Simulation summary

At the ωB97X-D3(BJ) level, gaseous AlO(OH)⁻ (doublet, anion of: hydroxooxoaluminium) shows a zero-point energy of 0.422 eV.